PET-OMAD-S+D3(BJ) (machine-learned potential) run on triclinic AsGa3In3NP4 (space group #1), -0.75% biaxial strain in the (010) plane finished: volume per atom = 20.4 A^3/atom
DFT-r2SCAN run on orthorhombic RhSSb (space group #31), -1.5% uniaxial strain along [100] finished: lattice parameter a = 3.759 Å, b lattice parameter = 5.019 Å, c lattice constant = 6.087 Å, crystallographic density D_x = 7.425 g/cm^3, average nearest-neighbor distance = 2.457 Å, min. Sb–1NN distance = 2.519 Å; vs measured: unstrained RhSSb (pyrite type, P213): density = 7.79 g/cm³ (298 K, ordered, X-ray density)
DFT-HSE06 run on monoclinic Al4AsPSb2 (space group #8), +3% uniaxial strain along [001], other dimensions held finished: average nearest-neighbor distance = 2.497 Å, min. As–1NN distance = 2.489 Å, longest center-to-vertex distance in the As coordination polyhedron = 2.508 Å
PET-OMat-S (machine-learned potential) run on tetragonal AuPPt5 (space group #123) finished: E_form = -0.19 eV/atom
DFT-PBEsol run on Mg2Sn3O8 (space group C2/m) finished: volume per atom = 12.5 A^3/atom
DFT-PBEsol run on trigonal barium titanium selenide (BaTiSe3) (space group #156) finished: c13 = 40.82 GPa, c33 = 72.55 GPa, c44 = 28.63 GPa, Poisson's ratio (Voigt–Reuss–Hill average) = 0.338, speed of sound (longitudinal, polycrystalline) = 3.922 km/s, transverse elastic wave velocity in the polycrystal = 1.941 km/s
DFT-PBEsol run on orthorhombic AgH4K3 (space group #44) (remark: without LO-TO splitting) finished: maximum zone-center phonon frequency (no LO-TO splitting) = 1434 cm-1
DFT-r2SCAN run on tetragonal CdPb3Se4 (space group #139) finished: absorption edge at α = 10 μm⁻¹ = 1.796 eV, reflectance (589 nm) = 51.57 %, index of refraction n for 589 nm light = 5.673, index of refraction n for 193 nm light = 1.076, extinction coefficient at 193 nm = 1.513
DFT (LDA) run on trigonal AlAs2Sb (space group #156) finished: E_form = -0.01 eV/atom
TM run on tetragonal Ge2HgMgP4 (space group #82), +2.4% uniaxial strain along [001] finished: reciprocal of the direction-averaged inverse hole effective mass = 0.353 m_0, strain energy = 1.621 meV per atom, uniaxial stress (+ tensile, − compressive) = 0.926 GPa
DFT-r2SCAN run on trigonal F6HfInNa (space group #149), +3% biaxial strain in the (10-10) plane finished: m_e* = 0.74 m_0
G0W0+BSE run on tetragonal Na2Se4SnZn (space group #121), at 2 GPa finished: real part of the complex refractive index at 589 nm with excitonic effects = 2.844